Calculated properties

Task: estimate the LDA result for wurtzite-structure AlN containing 8.33 at.% calcium and 8.33 at.% zirconium relative to total cations (+1% biaxially strained (0001) film, disorder represented by a single Al40Ca4Zr4N48 SQS, concerted polarization flip through the flat-layered hexagonal structure) (remark: not checked against measurements).
Answer: ΔE_sw (switching barrier) 256.8 meV per formula unit, ΔE(reversed − initial), same dopant site occupancy 12.2 meV per formula unit and half the switched polarization along c 116.3 μC/cm²